First-principles data

4H-ZnS, +2.25% shear strain between [1-100] and [11-20]
functional: r²SCAN
mean nearest-neighbour (NN) spacing: 2.330 angstrom
distance from zinc to the closest atom in its first coordination shell: 2.329 angstrom
first-shell Zn bond distance (max.): 2.339 angstrom